HISS predicts that NaLi3B2F10 in C2/m (-0.5% biaxial strain in the (001) plane) has a softest optical mode frequency at q = 0 (negative if unstable) of -93.62 cm-1.

rMS-RPBEl gives tetragonal YRhPO in P4/nmm (remark: doubtful: it includes the strain energy of another functional's geometry) an E_form of -2.02 eV/atom.

DFT-LDA gives tetragonal Sc₃Ag₂Zn in P4/mmm an average volume per atom of 18.2 Å3/atom.

HSE06 hybrid DFT predicts that rhombohedral MgGa₂SnO₆ in R3 has a calculated minimum direct energy gap of 4.492 eV and a hole effective mass (harmonic mean over directions) of 1.549 m_e.

r2SCAN meta-GGA predicts that Al4NAs3 in Amm2 (+3% biaxial strain in the (010) plane) has a softest optical mode frequency at q = 0 (negative if unstable) of -164.6 cm-1.

r2SCAN+D3(BJ) gives trigonal HfTi₂S₆ in P3̄1m (remark: without LO-TO splitting) a highest Γ-point phonon frequency of 358 cm-1.

r2SCAN meta-GGA gives orthorhombic V₄Pd in Fmmm an E_form of -0.10 eV/atom.

DFT (PBEsol) gives tetragonal SnGe₂SiS₈ in P4̄ a low-frequency dielectric constant of 9.3.